First-principles data

Task: estimate the transition-state theory on optB88-vdW//r²SCAN+rVV10 result for the reaction N-H* + Hf(NMe2)4 → N-Hf(NMe2)3* + HNMe2 (Hf(NMe2)4 = tetrakis(dimethylamido)hafnium) at a full inhibitor layer of bis(dimethylamino)dimethylsilane (bound by SiMe2(NMe2)2 + H* → SiC4H12N* + C2H7N; 2.0 per nm²), less one molecule per cell, on beta-Si3N4 (0001) with 6.0 OH and 6.0 NH groups per nm² (1.50 nm² cell, gas at 10 Pa) (remark: not checked against measurements; an unconfirmed saddle; other bonds change too; the slab has a lower form; with estimated vibrations).
Answer: log10 of the rate constant of the reaction from the adsorbed state in s⁻¹ (250 °C) -6.1

Q: What does transition-state theory on rev-vdW-DF2//r²SCAN+rVV10 give for the reaction [C5H4N]* + Ru(tmm)(CO)3 → [C5H4N]Ru(tmm)(CO)2* + CO (Ru(tmm)(CO)3 = tricarbonyl(trimethylenemethane)ruthenium) at a full inhibitor layer of pyridine (bound by pyridine → C5H4N* + ½ H2; 4.7 per nm²), less one molecule per cell, on clean W(110) (1.48 nm² cell, gas at 10 Pa) (remark: not checked against measurements; a structure isn't fully relaxed; an upper limit; from a constrained structure, not a true saddle; the true top may be higher; with estimated vibrations)?
A: The log10 of the rate constant of the reaction from the adsorbed state in s⁻¹ (250 °C) is -0.5.

Q: What does transition-state theory on HSE06-D3(BJ)//r²SCAN+rVV10 give for the reaction [C2H3O2]* + HfCpCl3 → Cl* + [C2H3O2]Hf(C5H5)Cl2 (HfCpCl3 = trichloro(cyclopentadienyl)hafnium) at a full inhibitor layer of acetic acid (bound by AcOH + OH* → C2H3O2* + H2O; 3.4 per nm²), less one molecule per cell, on a-SiO2 (4.1 OH/nm²) (1.45 nm² cell, gas at 10 Pa) (remark: not checked against measurements; an unconfirmed saddle; one patch of a glass that a learned potential made; the slab has a lower form; with estimated vibrations)?
A: The log10 of the rate constant of the reaction from the adsorbed state in s⁻¹ (250 °C) is 1.6.

Q: What does transition-state theory on optB88-vdW//r²SCAN+rVV10 give for the reaction [C2H5S]* + MoCl5 → Cl* + [C2H5S]MoCl4 at a full inhibitor layer of ethanethiol (bound by EtSH + OH* → C2H5S* + H2O; 4.5 per nm²), less one molecule per cell, on a-Al2O3 (7.2 OH/nm²) (1.11 nm² cell, gas at 10 Pa) (remark: not checked against measurements; from a constrained structure, not a true saddle; one patch of a glass that a learned potential made; the slab has a lower form; with estimated vibrations)?
A: The log10 of the rate constant of the reaction from the adsorbed state in s⁻¹ (400 °C) is 6.5.

Task: estimate the transition-state theory on ωB97M-V//r²SCAN+rVV10 result for the reaction O-[C6H11]* + HfCp(NMe2)3 → O-Hf(C5H5)(NMe2)2* + [C6H11]NMe2 (HfCp(NMe2)3 = (cyclopentadienyl)tris(dimethylamido)hafnium) at a full inhibitor layer of 3-hexyne (bound by hexyne + H* → C6H11*; 2.5 per nm²) on amorphous HfO2 with 6.7 OH per nm² (1.19 nm² cell, gas at 10 Pa) (remark: not checked against measurements; a higher saddle may lie on the way; an unconfirmed saddle; one patch of a glass that a learned potential made; with estimated vibrations).
Answer: log10 of the rate constant of the reaction from the adsorbed state in s⁻¹ (250 °C) -12.6

Task: estimate the transition-state theory on optB88-vdW//r²SCAN+rVV10 result for the reaction Ru(PhEt)(Et-chd) → Ru(PhEt)* + Et-chd* (Ru(PhEt)(Et-chd) = (1-ethyl-1,4-cyclohexadiene)(ethylbenzene)ruthenium) at a full inhibitor layer of bis(dimethylamino)dimethylsilane (bound by SiMe2(NMe2)2 → SiC6H17N2* + ½ H2; 1.9 per nm²) on clean Ru(0001) (1.57 nm² cell, gas at 10 Pa) (remark: not checked against measurements; a higher saddle may lie on the way; from a constrained structure, not a true saddle; the inhibitors move aside, over an unknown barrier; with estimated vibrations).
Answer: log10 of the rate constant of the reaction from the adsorbed state in s⁻¹ (250 °C) -15.7